First-principles data

AuCuGe$_2$La (space group No. 119)
functional: r2SCAN meta-GGA
cell parameter a: 4.317 Å
c lattice constant: 10.48 Å
calculated density: 9.260 g/cc
mean distance to the closest neighbouring atom: 2.681 Å
shortest nearest-neighbor distance: 2.496 Å